First-principles data

Within r2SCAN, In4Mg7 [P-6m2] is found to have an In 5s PDOS at E_F (states/eV/In atom) of 0.059 and an In 5p PDOS at E_F (states/eV/In atom) of 0.44.

Al2Fe9Ta [P4/mmm] was studied in r2SCAN, where its Ta 5d PDOS at E_F (states/eV/Ta atom) equals 0.25, its Fe 3d PDOS at E_F (states/eV/Fe atom) equals 0.37 and its Al 3p PDOS at E_F (states/eV/Al atom) equals 0.26.

Within r2SCAN+rVV10, RhTa2Te6 [C2/m] is found to have a Rh 4d PDOS at E_F (states/eV/Rh atom) of 0.31, a Ta 5d PDOS at E_F (states/eV/Ta atom) of 0.76, a Te 5s PDOS at E_F (states/eV/Te atom) of 0.014 and a Te 5p PDOS at E_F (states/eV/Te atom) of 0.31.

Within r2SCAN, Pd2IrMg3Y3 [P-62m] is found to have an Y 4d PDOS at E_F (states/eV/Y atom) of 0.93, an Ir 5d PDOS at E_F (states/eV/Ir atom) of 0.30 and a Pd 4d PDOS at E_F (states/eV/Pd atom) of 0.10.